In4N5Sc (#6) was studied in r2SCAN meta-GGA, where its ρ equals 6.48 g/cc, its energy relative to the most stable decomposition products equals 79 meV per atom, its cohesive energy equals 4.19 eV atom⁻¹ and its electronic DOS g(E_F) equals 0.01 per eV per atom.